Calculated properties

| Crystal | Case | Functional | Remark | Result |
|---|---|---|---|---|
| Al(C<sub>2</sub>H<sub>5</sub>)<sub>2</sub>F on the Al/Ir-terminated (110) surface of IrAl | - | optB88-vdW//rev-vdW-DF2 | the same calculation in rev-vdW-DF2 missed its lab check on binding energies | harmonic ΔG<sub>ads</sub> at 200 °C, 10 Pa -0.71 eV; harmonic ΔG<sub>ads</sub> at 300 °C, 10 Pa -0.40 eV; harmonic ΔG<sub>ads</sub> at 400 °C, 10 Pa -0.09 eV |
| dissociative ionization of gas-phase MoI<sub>4</sub> by electron impact to give MoI<sub>3</sub>⁺ + I + 2e⁻ | - | CCSD(T)//ωB97X-D3(BJ) | not checked against measurements; includes a large, rough spin-orbit shift | thermodynamic energy threshold E<sub>thr</sub> at 0 K 10.39 eV |
| theta-alumina | (F<sub>O</sub> + v<sub>Al</sub>) complex, most stable geometry for each charge state | HSE06 hybrid DFT | the supercell may bias an open shell's anisotropy; not checked against measurements | CTL (-1/-2) referenced to the valence band edge, cell volume changed hydrostatically by -1.5% 1.828 eV; CTL (-1/-2) referenced to the valence band edge, cell volume changed hydrostatically by +1.5% 1.792 eV; defect level E(-1/-2) − E<sub>v</sub>, (001) biaxial strain of -2% 1.700 eV; defect level E(-1/-2) − E<sub>v</sub>, (001) biaxial strain of +2% 1.839 eV; defect level E(-1/-2) − E<sub>v</sub>, uniaxially stressed along [100] to -1% strain 1.862 eV; defect level E(-1/-2) − E<sub>v</sub>, uniaxially stressed along [100] to +1% strain 1.754 eV |
| dissociation of adsorbed Si<sub>2</sub>H<sub>6</sub> into 2 adsorbed SiH<sub>3</sub> on Mo(110) at a Cl precoverage of 8.9 nm⁻² | cell cross-section 1.12 nm^2 | RPBE//rev-vdW-DF2 | the layer rearranges into a higher form than its reference, and a lower one may exist; only an estimate, as no saddle converged | reverse activation barrier from the separately adsorbed products 0.47 eV; apparent activation energy relative to the gas-phase reactant 2.71 eV |
| CrCp2 adsorbed on bare Cu(111) | adsorbed as the whole molecule, 1.14 per square nanometre | vdW-DF2 | the same calculation in r2SCAN+rVV10 missed its lab check | binding energy to the surface (negative if bound) -0.69 eV |
| ZrCl<sub>4</sub> adsorption on chlorinated rutile-phase TiO<sub>2</sub>(110) (2.6 Cl_t and 2.6 Cl_br per nm²) | adsorbed as the whole molecule, 0.87 per square nanometre | HSE06-D3//r2SCAN+rVV10 | not checked against measurements; depends on the slab's thickness | binding energy to the surface (negative if bound) -1.34 eV |
| aqueous reaction of water with the SiO<sub>2</sub> model cluster SiF<sub>3</sub>-OSiF<sub>3</sub> that breaks the Si–O bond | model with 3 extra explicit waters, reacting associatively in pure water | ωB97M-V/SMD//B3LYP-D4 | this method missed its lab check | G<sub>rel</sub> of the reactant complex (RC) at 25 °C, with the infinitely separated reactants set to zero 15.2 kJ/mol; G(TS1) − G(separated reactants) for Si–O formation at 25 °C 18.7 kJ/mol; ΔG for forming the first intermediate, an adduct, from the separate reactants at 25 °C -7.4 kJ/mol; ΔG(IM2) relative to isolated reactants (adduct, T = 25 °C) -7.3 kJ/mol; ΔG(TS3, Si–O cleavage + H transfer) vs. separated reactants at 25 °C 14.3 kJ/mol; Gibbs free energy change from the separated reactants to the product complex at 25 °C 0.4 kJ/mol |
| product complex of the gas-phase ligand exchange GeCl4 + Al(N(CH3)2)3 → GeCl3N(CH3)2 + Al(N(CH3)2)2Cl | spin-zero state | PBE0-D3(BJ)//ωB97X-D3(BJ) | not checked against measurements | enthalpy at 298 K with respect to the infinitely separated reactants -167.7 kJ/mol |
| the reaction PtF5* → PtF4* + F* on Si-terminated PtSi(011) (axes b < a < c) | - | harmonic transition-state theory on optB88-vdW//rev-vdW-DF2 | the same calculation in rev-vdW-DF2 missed its lab check on barriers; the path may rise further; only an estimate, as no saddle converged; further bonds break past the saddle | log₁₀ of the forward rate constant k<sub>f</sub> (s⁻¹) at 200 °C 12.7; log₁₀ of the forward rate constant k<sub>f</sub> (s⁻¹) at 300 °C 12.7; log₁₀ of the forward rate constant k<sub>f</sub> (s⁻¹) at 400 °C 12.7; lg(k<sub>rev</sub>/s⁻¹) at 300 °C, site-normalised, unit coverages -12.9 |
| a-In–Ga–Zn–O with cation ratio In:Ga:Zn = 10:1:1 | O atom (neighbours Ga at 1.91 Å (which has 3 O), Zn at 2.00 Å (5 O), In at 2.17 Å (5 O), In at 2.33 Å (5 O); 3.26 Å from the defect) at an O vacancy (charge +1; the missing O was bonded to 2 In and 1 Ga; nearest metals Ga at 2.0 Å, In at 2.3 Å, In at 2.7 Å, Zn at 3.6 Å and Ga at 3.8 Å) | r2SCAN meta-GGA | a learned potential made the glass; this form is never the stable one in HSE06 | s-projected atomic spin population (PAW sphere) 0.005 electrons; α minus β p-electron population in the atom's PAW sphere 0.027 electrons |
| a-InGaZnO<sub>4</sub>:H_i | charge -1, H bonded to an O whose Ga neighbours lie at 1.92 and 2.06 Å, next O at 2.07 Å from the H | r2SCAN meta-GGA | a learned potential made the glass; this method's wavenumbers just missed their lab check | ω(O-H), harmonic stretch 3469 1/cm; O–H bond distance 0.979 Å; Bader charge on H 0.60 e |
| reaction of H<sub>3</sub>PO<sub>4</sub>(aq) with the low-k SiOCH model cluster Si(OSiH<sub>3</sub>)<sub>3</sub>-CH<sub>3</sub> that cleaves the Si–C bond | 3 additional explicit water molecules, 1 M etchant, direct pathway without adduct formation | PBE0-D3(BJ)/SMD//B3LYP-D4 | this method missed its lab check | Gibbs free energy barrier at 25 °C (largest rise from the reactants or any preceding minimum) 186.7 kJ/mol; log10 of the Eyring rate constant per bond (s⁻¹) at 25 °C and 1 M etchant -19.9 |